DFT-PBE predicts that N(O) (site 4 of 4) in monoclinic ScYSi₂O₇ (space group C2) (x_N = 7.14%) has a net spin magnetisation per cell of 1 μB and a largest on-site spin moment of 0.903 μB.